DFT results

r2SCAN predicts that DyAsO4 (I41/amd) has an electron band mass of 0.47 m₀.

r2SCAN gives InNa5S4 (P2_1/m) a stiffness matrix element C11 of 32.7 GPa, a stiffness matrix element C12 of 16.5 GPa, a stiffness matrix element C13 of 15.4 GPa, a stiffness matrix element C22 of 51.6 GPa, a stiffness matrix element C23 of 28.4 GPa and a stiffness matrix element C33 of 49.5 GPa.